DFT results

Calculations on ZrNiCuAl (P63mc) with r2SCAN yield a C_abs/V of a small sphere in water (400–700 nm) of 11 μm²/μm³ and a C_abs/V of a small sphere in water (700–1350 nm) of 6.7 μm²/μm³. Calculations on Y3C2 (R-3c) with r2SCAN yield a C_abs/V of a small sphere in water (400–700 nm) of 17 μm²/μm³ and a C_abs/V of a small sphere in water (700–1350 nm) of 5.9 μm²/μm³. Calculations on MgV2Ir3Sb3 (Cc) with r2SCAN shifted to the HSE06 gap yield a calculated absorption onset relative to the band gap of 0.28 eV, a lowest photon energy with direct absorption coefficient α_dir ≥ 10 μm⁻¹ of 1.81 eV, a 589 nm absorption coefficient due to k-conserving transitions of 26 per μm and an ideal solar cell efficiency for a 0.5 μm thick absorber with direct absorption only of 26.0 %. With r2SCAN, we obtain for Nb2MoSb (Ama2) an interband part of Im ε(ω) at a photon energy of 0.5 eV of 50, an interband part of Im ε(ω) at a photon energy of 0.75 eV of 37, an interband part of Im ε(ω) at a photon energy of 1 eV of 37, an interband part of Im ε(ω) at a photon energy of 1.25 eV of 40, an interband part of Im ε(ω) at a photon energy of 1.5 eV of 38 and an interband part of Im ε(ω) at a photon energy of 2 eV of 36.